Calculated properties

| formula | symmetry | theory | calculated band gap [eV] |
|---|---|---|---|
| FeCo4Zn2Sn | P4/mmm | PBEsol+DMFT | 0.0 |